Simulation summary

## ordered Hg₃Sb₁.₅As₀.₅ [R-3m]
SevenNet-l3i5 (machine-learned potential) results
remark: without LO-TO splitting
top zone-centre optical mode: 91 cm-1

## Mg2GeSiN4 [Pc]
PET-OMat-S (machine-learned potential) results
remark: without LO-TO splitting
top zone-centre optical mode: 853 cm-1

## ilmenite-type SnZnO₃ [R-3], biaxial ε∥ = +2%, (0001) plane
rigid-ion Morse (force field) results
remark: without LO-TO splitting
top zone-centre optical mode: 736 cm-1

## cubic TaBiBa₂O₆, +0.75% [001] uniaxial strain
DFT-PBE results
remark: without LO-TO splitting
top zone-centre optical mode: 773 cm-1